Task: estimate the r2SCAN-D4//PBE0-D3(BJ) result for the gas-phase reaction Sc(iBu)3 → ScH(iBu)2 + Me2C=CH2 (remark: not checked against measurements; the saddle lies below the separated products).
Answer: activation enthalpy at 298 K (one step) 59.7 kJ/mol

Task: estimate the CCSD(T)//PBE0-D3(BJ) result for the gas-phase reaction (CH3)3CNH2 → CH3C(CH2)CH3 + NH3 (remark: the same calculation in ωB97M-V missed its lab check on main-group barriers).
Answer: activation enthalpy at 298 K (one step) 291.7 kJ/mol

Q: What does ωB97M(2)//PBE0-D3(BJ) give for the gas-phase reaction Y(OtBu)3 → Y(OH)(OtBu)2 + Me2C=CH2 (remark: not checked against measurements)?
A: The activation enthalpy at 298 K (one step) is 276.3 kJ/mol.

Q: What does CCSD(T)//PBE0-D3(BJ) give for the gas-phase reaction B(OMe)3 + NH3 → B(NH2)(OMe)2 + MeOH (remark: not checked against measurements; the barrier from the reactants' complex may be much higher)?
A: The activation enthalpy at 298 K (one step, from separated reactants) is 106.5 kJ/mol.

Task: estimate the PW6B95-D3(BJ)//ωB97X-D3(BJ) result for the gas-phase oxidative addition MoCp2 + NH3 → MoH(NH2)Cp2 (remark: the same calculation in ωB97M-V missed its lab check on activation energies).
Answer: activation enthalpy at 298 K (from separated reactants, singlet path) 59.4 kJ/mol

Q: What does ωB97M-V//ωB97X-D3(BJ) give for the gas-phase silylation reaction SiHCl3 + Si2H6 → SiH3SiHCl2 + SiH3Cl (remark: not checked against measurements)?
A: The activation enthalpy at 298 K (from separated reactants, singlet path) is 241.7 kJ/mol.

Task: estimate the PBE0-D3(BJ)//ωB97X-D3(BJ) result for the gas-phase reaction Si(CH3)3(NHSi(CH3)3) + SiH3OH → Si(CH3)3(OSiH3) + Si(CH3)3(NH2) (second reactant: a molecular model of a lone silanol, in its smallest model; surface modeled: silica) (remark: not checked against measurements).
Answer: activation enthalpy at 298 K (from separated reactants, singlet path) 70.6 kJ/mol

Task: estimate the ωB97M-V//PBE0-D3(BJ) result for the gas-phase reaction Sn(iPr)(NMe2)3 → SnH(iPr)(NMe2)2 + MeN=CH2 (remark: not checked against measurements).
Answer: activation enthalpy at 298 K (one step) 236.3 kJ/mol, Gibbs energy of activation at 298 K and 1 bar (one step) 239 kJ/mol, Gibbs energy of activation at 500 K and 1 bar (one step) 239 kJ/mol and Gibbs energy of activation at 700 K and 1 bar (one step) 238 kJ/mol

Task: estimate the r2SCAN-D4//PBE0-D3(BJ) result for the gas-phase reaction Zr(NEt2)4 → Zr(NHEt)(NEt2)3 + C2H4 (remark: not checked against measurements).
Answer: activation enthalpy at 298 K (one step) 249.3 kJ/mol

Task: estimate the CCSD(T)//PBE0-D3(BJ) result for the gas-phase reaction TiCp2Me2 + HF → TiCp2MeF + CH4 (remark: not checked against measurements; the barrier from the reactants' complex may be much higher).
Answer: activation enthalpy at 298 K (one step, from separated reactants) 32.5 kJ/mol

Q: What does CCSD(T)//ωB97X-D3(BJ) give for the gas-phase protolysis TaCl5 + CH3OH → Ta(CH3O)Cl4 + HCl (remark: the same calculation in ωB97M-V missed its lab check on activation energies; its basis overbinds saddles with such heavy atoms, so the barrier is probably too low)?
A: The activation enthalpy at 298 K (from separated reactants, singlet path) is -15.8 kJ/mol.

Q: What does ωB97M-V//PBE0-D3(BJ) give for the gas-phase reaction TiHBr3 → TiBr2 + HBr (remark: not checked against measurements; the functionals disagree widely; spin-contaminated; the products need a change of spin)?
A: The activation enthalpy at 298 K (one step) is 188.1 kJ/mol, the Gibbs energy of activation at 298 K and 1 bar (one step) is 180 kJ/mol, the Gibbs energy of activation at 500 K and 1 bar (one step) is 176 kJ/mol and the Gibbs energy of activation at 700 K and 1 bar (one step) is 172 kJ/mol.